Computed values

Compound  Space group  Functional  Remark  Result
LiAuO2  C2/m  r2SCAN+rVV10  without LO-TO splitting  highest zone-center phonon frequency 578 cm-1
anti-Ruddlesden–Popper Ca4As2O  -  HSE06  -  volume 22.7 Å³/atom